Simulation summary

## RbReCl6 (R-3)
DFT (PBEsol) results
elastic tensor component C$_{13}$: 7.48 GPa
elastic tensor component C$_{33}$: 26.80 GPa
elastic tensor component C$_{44}$: 6.30 GPa
maximum local spin moment: 1.252 Bohr magnetons
Voigt-Reuss-Hill Poisson ratio ν$_{VRH}$: 0.301
longitudinal sound speed in the polycrystalline material: 2.192 km/s

## trigonal HfZrPtS$_{6}$ (P3m1)
HSE06+D3(BJ) results
elastic tensor component C$_{13}$: 16.75 GPa
elastic tensor component C$_{33}$: 52.53 GPa
elastic tensor component C$_{44}$: 20.97 GPa
Voigt-Reuss-Hill Poisson ratio ν$_{VRH}$: 0.208

## rhombohedral LaBiGa$_{2}$O$_{6}$ (R3)
DFT (PBEsol) results
elastic tensor component C$_{13}$: 81.34 GPa
elastic tensor component C$_{33}$: 232.9 GPa
elastic tensor component C$_{44}$: 69.55 GPa
Voigt-Reuss-Hill Poisson ratio ν$_{VRH}$: 0.292
longitudinal sound speed in the polycrystalline material: 5.526 km/s
polycrystalline transverse sound velocity: 2.993 km/s

## tetragonal Cs$_{2}$CaH$_{2}$F$_{2}$ (I4/mmm)
DFT (PBEsol) results
elastic tensor component C$_{13}$: 9.80 GPa
elastic tensor component C$_{33}$: 35.11 GPa
elastic tensor component C$_{44}$: 8.05 GPa
Voigt-Reuss-Hill Poisson ratio ν$_{VRH}$: 0.264
longitudinal sound speed in the polycrystalline material: 3.431 km/s
polycrystalline transverse sound velocity: 1.942 km/s